DFT results

HSE06 on r²SCAN geometries predicts that an O atom (bonded to 2 In and 1 Ga at 1.88 to 2.17 Å) in a-InGaZnO4 (defect-free, quenched sample 7) (remark: such values missed their lab check; a learned potential made the glass) has a quadrupole coupling C_Q of ¹⁷O of 6.79 MHz.

r²SCAN gives an O atom (bonded to 2 In and 1 Ga; to 2 In and 2 Ga without the defect; 2.73 Å from the defect) at interstitial H (charge -1; as a hydroxyl; nearest metals Ga at 2.4 Å, Ga at 2.4 Å, In at 2.5 Å, In at 2.6 Å and Ga at 3.0 Å) in a-InGaO (In:Ga = 1:5) (remark: such values missed their lab check; a learned potential made the glass; metals trap two of the electrons, and in HSE06 such forms are almost never as stable as charge +1) a quadrupole coupling C_Q of ¹⁷O of 4.74 MHz and a field-gradient asymmetry η of 0.57.

r²SCAN gives an O atom (bonded to 1 Ga and 2 Zn; 2.66 Å from the defect) at interstitial H (charge -1; as H on metal; nearest metals Zn at 1.7 Å, Zn at 1.7 Å, Ga at 2.6 Å, Zn at 2.7 Å and Ga at 3.0 Å) in a-In–Ga–Zn–O with cation ratio In:Ga:Zn = 1:3:6 (remark: such values missed their lab check; a learned potential made the glass; usually not the lowest form at this charge) a quadrupole coupling C_Q of ¹⁷O of 4.88 MHz and a field-gradient asymmetry η of 0.61.

r²SCAN gives an O atom (bonded to 2 In and 2 Ga at 1.87 to 2.28 Å) in a-In–Ga–Zn–O with cation ratio In:Ga:Zn = 2:2:1 (defect-free, quenched sample 8) (remark: such values missed their lab check; a learned potential made the glass) a quadrupole coupling C_Q of ¹⁷O of 2.54 MHz and a field-gradient asymmetry η of 0.54.